Computed values

β-Si3N4(0001) with surface group densities of 6.0 nm⁻² (OH) and 6.0 nm⁻² (NH), reaction O-H* + HfI4 → O-HfI3* + HI, supercell area 1.50 nm², p_gas = 10 Pa
functional: transition-state theory on rev-vdW-DF2//r2SCAN+rVV10
remark: not checked against measurements; the slab has a lower form
kB T² d ln k_des/dT for the gaseous product at 250 °C: 0.29 eV
250 °C desorption rate constant of the gaseous product, as log10(k/s⁻¹): 11.8

methylated amorphous SiO2 (a model of SiOCH), with 2.8 Si-CH3 and 1.4 OH per nm², reaction OH* + BuPO3H2 → O2P(OH)Bu* + H2O (BuPO3H2 = butylphosphonic acid), 1.45 nm² cell, gas at 10 Pa
functional: transition-state theory on r2SCAN+rVV10
remark: not checked against measurements; one patch of a glass that a learned potential made; the slab may have a lower form
kB T² d ln k_des/dT for the gaseous product at 250 °C: 0.42 eV
log10 of the pre-exponential of the product desorption step in s⁻¹ at 250 °C: 15.2
250 °C desorption rate constant of the gaseous product, as log10(k/s⁻¹): 11.2

amorphous TiO2 with 4.1 OH per 100 Å² of surface, reaction C4H9S* + H* → BuSH at a full inhibitor layer of butanethiol (bound by BuSH + OH* → C4H9S* + H2O; 2.7 per nm²), supercell area of 1.46 nm²
functional: transition-state theory on optB88-vdW//r2SCAN+rVV10
remark: r2SCAN+rVV10 missed its lab check on layers' densities and losses; one patch of a glass that a learned potential made; the reference surface relaxed to a lower form
kB T² d ln k_des/dT for the gaseous product at 250 °C: 0.99 eV
250 °C desorption rate constant of the gaseous product, as log10(k/s⁻¹): 8.1

clean W(110), reaction C4H9* + H2 → C4H10 + H* at a full inhibitor layer of butanethiol (bound by BuSH → C4H9* + S* + ½ H2; 2.7 per nm²), supercell area 1.48 nm², p_gas = 10 Pa
functional: transition-state theory on rev-vdW-DF2//r2SCAN+rVV10
remark: r2SCAN+rVV10 missed its lab check on layers' densities and losses
kB T² d ln k_des/dT for the gaseous product at 250 °C: 0.39 eV
250 °C desorption rate constant of the gaseous product, as log10(k/s⁻¹): 11.8

amorphous Al2O3 with 7.2 OH per 100 Å² of surface, reaction O-H* + SiMe2(nOct)(NMe2) → O-SiMe2(nOct)* + HNMe2 (SiMe2(nOct)(NMe2) = (dimethylamino)dimethyl(octyl)silane), supercell area 2.22 nm², p_gas = 10 Pa
functional: transition-state theory on optB88-vdW//r2SCAN+rVV10
remark: not checked against measurements; one patch of a glass that a learned potential made; the slab has a lower form
kB T² d ln k_des/dT for the gaseous product at 250 °C: 0.50 eV
250 °C desorption rate constant of the gaseous product, as log10(k/s⁻¹): 11.4

amorphous HfO2 with 6.7 OH per nm², reaction O-H* + Hf(NMe2)4 → O-Hf(NMe2)3* + HNMe2 (Hf(NMe2)4 = tetrakis(dimethylamido)hafnium) at a full inhibitor layer of pyrrole (bound by pyrrole + OH* → C4H4N* + H2O; 3.3 per nm²), less one molecule per cell,, 1.19 nm² cell, gas at 10 Pa
functional: transition-state theory on ωB97M-V//r2SCAN+rVV10
remark: not checked against measurements; one patch of a glass that a learned potential made; with estimated vibrations
kB T² d ln k_des/dT for the gaseous product at 250 °C: 1.43 eV
250 °C desorption rate constant of the gaseous product, as log10(k/s⁻¹): 5.5

hydroxylated monoclinic ZrO2(-111), with 4.5 bridging OH per nm², reaction [C4H11O3P]* + Ru(tmm)(CO)3 → [C4H11O3P]Ru(tmm)(CO)2* + CO (Ru(tmm)(CO)3 = tricarbonyl(trimethylenemethane)ruthenium) at a full inhibitor layer of butylphosphonic acid (bound by BuPO3H2 + OH* → PC4H10O3* + H2O; 4.5 per nm²), less one molecule per cell,, 1.33 nm² cell, gas at 10 Pa
functional: transition-state theory on r2SCAN+rVV10
remark: not checked against measurements; the reference layer relaxed to a lower form; with estimated vibrations
kB T² d ln k_des/dT for the gaseous product at 250 °C: 0.25 eV
log10 of the pre-exponential of the product desorption step in s⁻¹ at 250 °C: 12.1
250 °C desorption rate constant of the gaseous product, as log10(k/s⁻¹): 9.7

amorphous WO3 with 4.1 OH per nm² (a model of tungsten's native oxide), reaction O-H* + Si(nPr)(OMe)3 → O-Si(nPr)(OMe)2* + MeOH (Si(nPr)(OMe)3 = trimethoxy(propyl)silane), 1.46 nm² cell, gas at 10 Pa
functional: transition-state theory on ωB97M-V//r2SCAN+rVV10
remark: not checked against measurements; an upper limit; one patch of a glass that a learned potential made
kB T² d ln k_des/dT for the gaseous product at 250 °C: 0.71 eV
250 °C desorption rate constant of the gaseous product, as log10(k/s⁻¹): 10.7

amorphous Ta2O5 with 4.7 OH per 100 Å² of surface, reaction O-H* + Ru(EtCp)2 → O-Ru(EtCp)* + EtCpH (Ru(EtCp)2 = bis(ethylcyclopentadienyl)ruthenium) at a full inhibitor layer of acetic acid (bound by AcOH + OH* → C2H3O2* + H2O; 3.9 per nm²), less one molecule per cell,, supercell area 1.27 nm², p_gas = 10 Pa
functional: transition-state theory on HSE06-D3(BJ)//r2SCAN+rVV10
remark: not checked against measurements; one patch of a glass that a learned potential made; other bonds change too; the slab has a lower form; with estimated vibrations
kB T² d ln k_des/dT for the gaseous product at 250 °C: 1.10 eV
250 °C desorption rate constant of the gaseous product, as log10(k/s⁻¹): 9.0

O-covered TiN(111) (1 ML O in the sites the next N layer would occupy), 1/3 of the O carrying H, reaction OH* + AcOH → OAc* + H2O (AcOH = acetic acid), supercell area 0.93 nm², p_gas = 10 Pa
functional: transition-state theory on rev-vdW-DF2//r2SCAN+rVV10
remark: not checked against measurements
kB T² d ln k_des/dT for the gaseous product at 250 °C: 0.65 eV
250 °C desorption rate constant of the gaseous product, as log10(k/s⁻¹): 9.3